Calculated properties

r²SCAN run on a-Co-B-Nb (20 at.% B and 19 at.% Nb, balance Co) (remark: a learned potential made the glass) finished: mass density (ρ) = 8.430 g/cm3, average CN = 12.0, average distance between bonded atoms = 2.495 Å, formation energy per atom = -0.0566 eV atom⁻¹
a learned potential run on amorphous Si77Y18Al5 oxynitride with 37% N finished: mass density (ρ) = 3.192 g/cm3, atomic number density ρ0 = 78.75 atoms/nm³, mean cation coordination number = 4.458
r²SCAN run on non-crystalline Hf-Si-Ta-O (cation ratio Hf:Si:Ta = 84:11:5) (remark: a learned potential made the glass) finished: ε(0) = 17.2
r²SCAN run on non-crystalline Al-La-O (cation ratio Al:La = 61:39) (remark: a learned potential made the glass) finished: ε(0) = 13.4
r2SCAN with HSE06's shift run on non-crystalline Te-Ge-Se (30 at.% Ge and 21 at.% Se, balance Te) (remark: a learned potential made the glass; this method failed a lab check: Tauc gap, between like materials) finished: computed Tauc bandgap Eg = 0.797 eV
r2SCAN+rVV10 run on amorphous Ta77Al23 oxide (remark: a learned potential made the glass) finished: mass density (ρ) = 6.703 g/cm3, Young's modulus = 87.0 GPa, mean cation coordination number = 5.24, average distance between bonded atoms = 1.918 Å, formation energy per atom = -3.05 eV atom⁻¹
r2SCAN with HSE06's shift run on non-crystalline Se-In (19 at.% In, balance Se) (remark: a learned potential made the glass) finished: optical constant n at 1550 nm = 2.838
r2SCAN+rVV10 run on amorphous Si82Zr18 oxynitride with 31% N (remark: a learned potential made the glass) finished: mass density (ρ) = 3.089 g/cm3, Young's modulus = 120 GPa, mean cation coordination number = 4.34, average distance between bonded atoms = 1.777 Å, formation energy per atom = -2.41 eV atom⁻¹
r2SCAN+rVV10 run on non-crystalline Sb-Se-Te (31 at.% Se and 29 at.% Te, balance Sb) (remark: a learned potential made the glass) finished: mass density (ρ) = 5.550 g/cm3, Young's modulus = 20.6 GPa, average CN = 2.62, average distance between bonded atoms = 2.775 Å, formation energy per atom = -0.0984 eV atom⁻¹
r²SCAN run on non-crystalline SiAlON (25.2 at.% Si, 14.2 at.% Al, 38.2 at.% O and 22.4 at.% N) (remark: a learned potential made the glass) finished: formation energy per atom = -2.204 eV atom⁻¹
r²SCAN run on non-crystalline HfMgON (26.1 at.% Hf, 12.9 at.% Mg, 53.1 at.% O and 7.9 at.% N) (remark: a learned potential made the glass) finished: ε(0) = 17.8
r2SCAN with HSE06's shift run on amorphous Sn6Te74S20 (remark: a learned potential made the glass) finished: optical constant n at 1550 nm = 4.557